Computed values

Within DFT-LDA, the point defect Se_N in HfZrN2 (P-6m2, no. 187) (Se doping level: 25%) is found to have a DOS within ~0.4 eV of EF of 0.417 states/eV per atom.
Within DFT (PBE), PdNiP (P31m, no. 157) is found to have a DOS within ~0.4 eV of EF of 0.536 states/eV per atom.
Within PW91, Zr6GaTe2 (P-62m, no. 189) (remark: doubtful) is found to have a DOS within ~0.4 eV of EF of 0.709 states/eV per atom.
The point defect Br_Te in ZrTe2 (P-3m1, no. 164) (biaxial ε∥ = -0.75% on (0001), doping level 1/18) was studied in PBE+D3(BJ), where its DOS within ~0.4 eV of EF equals 0.371 states/eV per atom.